Simulation summary

* intermetallic CaPtSn (Pnma, No. 62): r²SCAN density 8.75 g/cm³, energy relative to the most stable decomposition products -90 meV atom⁻¹, cohesive energy of the solid 4.68 eV/atom, N(E$_{F}$) 0.38 per eV per atom
* Cs1 I2 K5 O2 (Cmmm, No. 65): r²SCAN density 3.22 g/cm³, energy relative to the most stable decomposition products 24 meV atom⁻¹, cohesive energy of the solid 2.71 eV/atom
* Li3Rh2In3 (I-42d): r²SCAN density 7.27 g/cm³, cohesive energy of the solid 3.31 eV/atom, N(E$_{F}$) 0.42 per eV per atom
* niobium dioxide (NbO$_{2}$) (P4$_{2}$/mnm, No. 136): r²SCAN density 5.84 g/cm³, energy relative to the most stable decomposition products 45 meV atom⁻¹, cohesive energy of the solid 6.79 eV/atom, N(E$_{F}$) 0.28 per eV per atom; vs observed: NbO2 (I41/a): density = 5980 kg/m³; NbO2 (tetragonal, I41/a): cohesive energy = 6.9272 eV per atom (0 K)